Simulation summary

monoclinic hafnium oxide in P2<sub>1</sub>/c, barium incorporated on the hafnium sublattice adjacent to nitrogen incorporated on the oxygen sublattice, charge +2, spin 1/2, on the O site with 3 Hf at a mean 2.08 Å, about C1 symmetry, nucleus: Hf with 7 O at 2.06 to 2.23 Å and 1 N at 2.67 Å, 2.67 Å from the atom with the most spin by DD-PBE0 on HSE06 geometries (remark: the isotropic part lacks core polarization) => isotropic hyperfine coupling constant of ¹⁷⁷Hf 10.2 MHz, ¹⁷⁷Hf dipolar HFC A<sub>dip</sub> (A∥ = A<sub>iso</sub> + 2A_dip) 2.20 MHz